r2SCAN with HSE06 band edges run on ordered CdSn₀.₅Ge₀.₅P₂ in I-4, missing Sn atom (VSn) (remark: further charges may be stable) finished: photoluminescence linewidth at 300 K for recombination of a conduction-band electron with the defect in charge state +2 = 0.38 eV
r2SCAN meta-GGA run on Zn₄P₆N₁₂Se in I-43m, (211) slab, half a layer of N termination above N and, on the other side, half a layer of N termination above 2 P finished: avg. surface energy γ_s = 2.12 J m⁻², mean surface stress (f_xx + f_yy)/2 (tension positive) = -0.1 N/m
r2SCAN+rVV10 run on CrSeS in P-3m1 finished: calculated monolayer energy gap = 0.62 eV, calculated monolayer direct band gap = 0.72 eV
HSE06 hybrid DFT run on orthorhombic beryllium silicon nitride in Pna2₁, (010) slab, BeSiN₂ termination above BeSiN₂, from the bulk band edges finished: ionisation energy = 7.58 eV
PBE0 run on beta-silicon nitride in P6₃/m, Mg–Ge complex (MgSi–GeSi) (remark: Ge_Si–Mg_Si(-2) is lower with its parts further apart) finished: (1−/2−) charge transition level above the VBM = 1.89 eV
r2SCAN meta-GGA run on Ni3Tl2S2 in R-3m, (0001) surface, ending in S over Ni3Tl finished: vacuum work function = 5.29 eV
r2SCAN meta-GGA run on TmPO4 in I41/amd, (110) surface, ending in 2 O over TmP finished: shift of the outer O atoms toward the vacuum, relative to the slab midplane = 0.05 Å
r2SCAN meta-GGA run on Ba₃IrO₅ in Immm, (001) slab, Ba termination above 2 O finished: mean in-plane tensile surface stress = 0.4 N/m